First-principles data

Compound	Space group	System	Theory	Remark	Result
beta1-Cu3Al	#225	Si-on-Cu substitution (next to 4 Al and 4 Cu), 1 in 24	r2SCAN	-	electronic DOS in a window of about ±0.4 eV centered on the Fermi energy 0.250 states/eV per atom
cubic Ce4Rh12Si	#229	neutral Rh vacancy (12-fold site), 34-atom cell	r2SCAN	-	electronic DOS in a window of about ±0.4 eV centered on the Fermi energy 0.945 states/eV per atom
hexagonal TmH3	#194	-	HISS	-	electronic DOS in a window of about ±0.4 eV centered on the Fermi energy 0.008 states/eV per atom; largest local spin magnetic moment μ_spin 1.953 μB
La3Pd2Au3	Cmcm	-	LDA	-	electronic DOS in a window of about ±0.4 eV centered on the Fermi energy 0.560 states/eV per atom
monoclinic Pd2SnTe3Se3	#8	neutral Te vacancy (5-fold site), 27-atom cell	PBEsol	-	electronic DOS in a window of about ±0.4 eV centered on the Fermi energy 0.485 states/eV per atom
rhombohedral Ca2Rh3P	#166	neutral P vacancy, 24-atom cell	PBEsol	-	electronic DOS in a window of about ±0.4 eV centered on the Fermi energy 0.527 states/eV per atom
Ta2WSi2	P4/mbm	neutral Ta vacancy, 30-atom cell	HSE06	-	electronic DOS in a window of about ±0.4 eV centered on the Fermi energy 0.381 states/eV per atom
purple plague (AuAl2)	Fm-3m	Sc substituting for Au, 1 in 16	PBEsol	doubtful	electronic DOS in a window of about ±0.4 eV centered on the Fermi energy 0.302 states/eV per atom
tetragonal Rb2NbBr4I2	#139	-	rev-vdW-DF2	doubtful: a missing or small moment may come from starting with too little spin, or none	electronic DOS in a window of about ±0.4 eV centered on the Fermi energy 0.769 states/eV per atom
rhombohedral Ag3Cu3Al	#160	-	PBEsol	-	electronic DOS in a window of about ±0.4 eV centered on the Fermi energy 0.283 states/eV per atom
monoclinic Zr2PdNiGe4	#6	Sb-on-Ge substitution (next to 3 Ge, 2 Ni, 2 Pd and 2 Zr), 1 in 16	r²SCAN+rVV10	-	electronic DOS in a window of about ±0.4 eV centered on the Fermi energy 0.377 states/eV per atom
monoclinic Zr5TaSb2	#15	-	HLE17	-	electronic DOS in a window of about ±0.4 eV centered on the Fermi energy 0.932 states/eV per atom